DFT results

r²SCAN+rVV10 run on Cr1 K1 S2 (space group R-3m) finished: calculated density = 3.20 g/cm^3, energy above the convex hull of competing phases = -67 meV per atom, cohesive energy (E_coh) = 3.99 eV atom⁻¹
r²SCAN+rVV10 run on La3InC (space group Pm-3m) finished: calculated density = 6.31 g/cm^3, cohesive energy (E_coh) = 5.07 eV atom⁻¹, density of states at the Fermi energy = 0.56 per eV per atom
r2SCAN run on Be1 Ni3 Si4 (space group R-3m) finished: calculated density = 5.22 g/cm^3, energy above the convex hull of competing phases = -6 meV per atom, cohesive energy (E_coh) = 4.99 eV atom⁻¹, density of states at the Fermi energy = 0.17 per eV per atom
r2SCAN run on perovskite ScVO3 finished: calculated density = 4.66 g/cm^3, energy above the convex hull of competing phases = 39 meV per atom, cohesive energy (E_coh) = 6.66 eV atom⁻¹